Calculated properties

At the r²SCAN level, Cu5MoO4 (P-1) shows a formation energy of -0.96 eV per atom.
According to r²SCAN, Sc2B (P42/mnm) has a formation energy of -0.17 eV per atom.
According to r2SCAN+rVV10, Bi2CoTe5 (I4/mmm) has a formation energy of 0.01 eV per atom.
According to r²SCAN, K2Ba4Hf4RuOsO18 (P2/m) has a formation energy of -2.93 eV per atom.
At the r²SCAN level, CuGaSi2 (Imm2) shows a formation energy of 0.14 eV per atom.
According to r²SCAN, cubic silver niobate has a formation energy of -2.05 eV per atom.
At the r²SCAN level, Ta6GeBi (P4/mmm) shows a formation energy of 0.03 eV per atom.
At the r2SCAN+rVV10 level, In2S3 (indium sulfide) (P3m1) (spin polarization neglected) shows a formation energy of -0.73 eV per atom. Measurements on In2S3 (SOL-A) find a formation enthalpy of -85 kcal/mol, or -0.737 eV/atom (298 K).
At the r2SCAN+rVV10 level, Zn2CrS4 (P1) shows a formation energy of -0.89 eV per atom.
According to r2SCAN+rVV10, CdBr2 (cadmium bromide) (I41/amd) (spin polarization neglected) has a formation energy of -0.98 eV per atom. As measured, CdBr2 (hexagonal) has a formation enthalpy of -316 kJ/mol (298 K).
According to r²SCAN, LaYMo2N6 (C2/c) has a formation energy of -1.15 eV per atom.
At the r2SCAN+U level, DyV8O12 (I41/amd) shows a formation energy of -2.56 eV per atom.
At the r2SCAN+U level, MgTi2O4 (I41/a) shows a formation energy of -3.13 eV per atom.
According to r2SCAN+rVV10, Zn2OSe (P21) has a formation energy of -1.19 eV per atom.
According to r²SCAN, TiTaCr (P3m1) has a formation energy of 0.12 eV per atom.
At the r2SCAN+rVV10 level, CoSi2Bi (P-3) shows a formation energy of -0.27 eV per atom.
According to r2SCAN+rVV10, Mg2(BO3)(OH) (Ama2) has a formation energy of -2.50 eV per atom.
At the r²SCAN level, LaGaWO6 (P21/m) shows a formation energy of -2.72 eV per atom.
According to r²SCAN, La2Mg3Ge3 (P63/mmc) has a formation energy of -0.68 eV per atom.
According to r2SCAN+rVV10, LaScC2 (P2/m) has a formation energy of -0.27 eV per atom.
At the r²SCAN level, Li5(B2H7)2(BH4)3 (P21/c) shows a formation energy of -0.29 eV per atom.
At the r2SCAN+rVV10 level, GaMoTe2 (P-1) shows a formation energy of -0.30 eV per atom.
According to r²SCAN, C21N (P-1) has a formation energy of 0.04 eV per atom.
According to r2SCAN+rVV10, K3PtI (P-6m2) has a formation energy of -0.58 eV per atom.